Computed values

C<sub>9</sub>H<sub>9</sub>CuNO<sub>2</sub>S (P-1)
functional: r2SCAN+rVV10
d<sub>NN</sub>(H–C): 1.08 Å
d<sub>NN</sub>(N–C): 1.29 Å
shortest C–C distance: 1.38 Å
d<sub>NN</sub>(C–O): 1.39 Å
d<sub>NN</sub>(N–O): 1.41 Å
d<sub>NN</sub>(C–S): 1.73 Å

Zr<sub>2</sub>Ag<sub>3</sub>In<sub>3</sub> (Pmmm)
functional: r2SCAN
average volume per atom: 20 Å³/atom

MoMnCo (Imma)
functional: r2SCAN
plasma frequency ω<sub>p</sub>: 3.38 eV
root-mean-square Fermi velocity: 3.07 ×10⁵ m/s
product of electrical resistivity ρ and carrier mean free path λ: 14.3 ×10⁻¹⁶ Ω m²
lowest Drude plasma frequency: 3.30 eV
maximum plasma frequency: 3.46 eV
resistivity–mean free path product along the best axis: 14.0 ×10⁻¹⁶ Ω m²

Mn23B3C3 (R3m)
functional: r2SCAN
Mn 3d PDOS at E<sub>F</sub> (states/eV/Mn atom): 0.63
B 2p PDOS at E<sub>F</sub> (states/eV/B atom): 0.11
C 2p PDOS at E<sub>F</sub> (states/eV/C atom): 0.093

ordered Ba<sub>0.5</sub>Sr<sub>0.5</sub>ZnOSe (P3m1)
functional: r2SCAN
valence-band separation E<sub>v1</sub> − E<sub>v2</sub>: 0.00 eV

ScNbAs2 (R3m)
functional: r2SCAN
average QTAIM atomic volume of Sc: 10.8 Å3
average QTAIM atomic volume of Nb: 15.5 Å3
average QTAIM atomic volume of As: 24.9 Å3

NaGdP<sub>4</sub>O<sub>12</sub> (P2<sub>1</sub>/c)
functional: r2SCAN
avg. Bader charge (Na): 0.91 e
avg. Bader charge (Gd): 2.36 e
avg. Bader charge (P): 3.88 e
avg. Bader charge (O): -1.57 e

AgBiMnCl<sub>6</sub> (P-31c)
functional: HSE06
calculated smallest valence-to-conduction band separation at the same k-point: 4.09 eV
calculated SOC-corrected band gap: 3.28 eV

ordered Ta<sub>2.5</sub>Nb<sub>0.5</sub>Mo<sub>2</sub> (P4/mmm)
functional: r2SCAN
unscreened plasma energy of the conduction electrons: 6.94 eV
minimum unscreened plasma energy over polarizations: 5.91 eV
lowest plasmon frequency: 14.70 eV
localised surface plasmon Q factor (−ε<sub>1</sub>/ε<sub>2</sub>) for 633 nm light: 0.18
solar absorptance of an opaque sample: 34 %
visible light transmission (VLT) through a 10 nm film: 25 %

AgGeF<sub>5</sub> (C2/c)
functional: r2SCAN
V<sub>zz</sub> at the Ag nucleus: -3.23 ×10²¹ V/m²
Ag-site field-gradient asymmetry parameter: 0.17
V<sub>zz</sub> at the Ge nucleus: 15.0 ×10²¹ V/m²
Ge-site field-gradient asymmetry parameter: 0.20
abs(C<sub>Q</sub>) for Ge: 70.9 MHz
highest Ge NQR frequency: 11.8 MHz

ordered Hf<sub>0.25</sub>Zr<sub>0.75</sub>O<sub>2</sub> (I-42m)
functional: r2SCAN
effective mass of conduction electrons within the a–b plane: 0.71 m_e
electron effective mass along c: 2.4 m_e

TlHg<sub>2</sub>PuBr<sub>8</sub> (P-1)
functional: r2SCAN+rVV10
CBM effective mass: 32.00 m_e

ZnV<sub>2</sub>O<sub>4</sub> (P1)
functional: r2SCAN+U
calculated E<sub>gap</sub>: 1.1 eV

C2H7O8PSr (P21/c)
functional: r2SCAN+rVV10 shifted to the HSE06 gap
refractive index at 589 nm in a direction 7° from the a axis: 1.57
index of refraction along b at a wavelength of 589 nm: 1.63
refractive index at 589 nm nearly normal to the ab plane: 1.64

YAg<sub>3</sub>Te<sub>3</sub> (R-3)
functional: r2SCAN+rVV10
average volume per atom: 27 Å³/atom

KYHg2F8 (Pmmm)
functional: r2SCAN shifted to the HSE06 gap
refractive index n<sub>a</sub> at 589 nm: 1.62
index of refraction along b at a wavelength of 589 nm: 1.63
c-axis refractive index at 589 nm: 1.64

Na<sub>2</sub>PbI<sub>4</sub> (Cmmm)
functional: r2SCAN + SOC
VB spin splitting: 0.00 meV
spin-splitting parameter α of the valence band: 0.00 eV Å
magnitude of the conduction-band spin splitting: 0.00 meV
conduction-band spin-splitting coefficient α: 0.00 eV Å

TcPO<sub>5</sub> (C2/c)
functional: r2SCAN shifted to the HSE06 gap
RI (long-wavelength limit): 2.80
high-frequency relative permittivity: 7.83
refractive index at a wavelength of 589 nm: 4.29
birefringence Δn at long wavelengths: 0.437
birefringence (λ = 589 nm): 1.782
absorption threshold for vertical transitions at α = 1 μm⁻¹: 1.27 eV

Na<sub>3</sub>Ce<sub>3</sub>TiS<sub>8</sub> (R-3m)
functional: r2SCAN
d<sub>NN</sub>(Ti–S): 2.51 Å
d<sub>NN</sub>(Ce–S): 2.82 Å
d<sub>NN</sub>(Na–S): 2.90 Å

ZnInSn (P-1)
functional: r2SCAN
plasma frequency ω<sub>p</sub>: 7.89 eV
root-mean-square Fermi velocity: 12.3 ×10⁵ m/s
product of electrical resistivity ρ and carrier mean free path λ: 10.2 ×10⁻¹⁶ Ω m²
lowest Drude plasma frequency: 7.22 eV
maximum plasma frequency: 8.61 eV
resistivity–mean free path product along the best axis: 8.79 ×10⁻¹⁶ Ω m²

C<sub>12</sub>H<sub>16</sub>N<sub>2</sub>O<sub>3</sub> (P-1)
functional: r2SCAN+rVV10
formation energy from the elements: -0.2 eV atom⁻¹

Na<sub>5</sub>AgCl<sub>6</sub> (C2/m)
functional: r2SCAN
formation energy from the elements: -1.9 eV atom⁻¹

MgCu<sub>2</sub>As<sub>2</sub> (I4/mmm)
functional: r2SCAN
average volume per atom: 17 Å³/atom

Y<sub>4</sub>GeBi<sub>2</sub> (I-42d)
functional: r2SCAN+rVV10
d<sub>NN</sub>(Y–Ge): 2.88 Å
d<sub>NN</sub>(Y–Bi): 3.09 Å

Ca2(BO3)(OH)·H2O (P1)
functional: r2SCAN
effective mass of holes in a direction inclined at 3° to [1−10]: 2.3 m_e

LuBiO4 (C2/c)
functional: r2SCAN
valence-band separation E<sub>v1</sub> − E<sub>v2</sub>: 0.20 eV

wolframite-type MnReO4 (P2/c)
functional: r2SCAN+U
V<sub>zz</sub> at the Mn nucleus: -2.09 ×10²¹ V/m²
Mn-site field-gradient asymmetry parameter: 0.93
abs(C<sub>Q</sub>) for Mn: 16.7 MHz
highest Mn NQR frequency: 4.47 MHz
V<sub>zz</sub> at the Re nucleus: -7.74 ×10²¹ V/m²
Re-site field-gradient asymmetry parameter: 0.73

C<sub>16</sub>H<sub>13</sub>BrFN<sub>3</sub>O<sub>2</sub>S (P-1)
functional: r2SCAN+rVV10
effective mass of holes in a direction inclined at 27° to [1−11]: 10 m_e
effective mass of holes in a direction inclined at 20° to [011]: 21 m_e
effective mass of holes in a direction inclined at 21° to [11−1]: 25 m_e

Zr2ZnSb3 (P-4m2)
functional: r2SCAN
bulk modulus: 94 GPa

Hf5Ge3B (P63/mcm)
functional: r2SCAN
avg. Bader charge (Hf): 1.36 e
avg. Bader charge (Ge): -1.68 e
avg. Bader charge (B): -1.78 e

SrLaPt (Pmmn)
functional: r2SCAN+rVV10
color coordinate L*: 80
color coordinate a*: -7
CIELAB yellow-blue coordinate b*: 22
C* (CIELAB color): 23

NbHTeS (R3m)
functional: r2SCAN+rVV10 shifted to the HSE06 gap
n<sub>o</sub>(589 nm): 4.28
c-axis refractive index at 589 nm: 3.62